| compound | space group | functional | energy of formation [eV/atom] |
|---|---|---|---|
| K2SnCl4 (potassium tin chloride) | Cc, no. 9 | r2SCAN | -1.79 |
| KGe3Si2 | C2/m, no. 12 | r2SCAN | 0.00 |